First-principles data

compound	space group	method	result
Pb3Mg2Nb4O18	P21	r2SCAN meta-GGA	theoretical band gap 0.3 eV
Rb$_3$GdSc$_2$O$_6$(0001) surface	P6$_3$/mcm	r2SCAN meta-GGA	surface energy 0.6 J/m2